{"formula": "Al2 Mg2 S2 Se3", "case": "neutral Al antisite on the Mg site (Al_Mg) in a sheet, periodic cell with 36 atoms", "xc": "HSE06", "theoretical widest gap near the Fermi level [eV]": 2.143, "theoretical gap between filled and empty levels [eV]": 0.000}